Computed values

rhombohedral WTa4 (R-3m, #166), uniaxially strained by -1.5% along [11-20] | EAM (force field) | energy relative to the unstrained cell 2.808 meV/atom | uniaxial stress, positive in tension -3.397 GPa
Mg3N2 (P63/mmc), -1.5% biaxial strain in the (0001) plane | DFT-PBEsol | energy relative to the unstrained cell 5.136 meV/atom | mean in-plane stress, positive in tension -4.500 GPa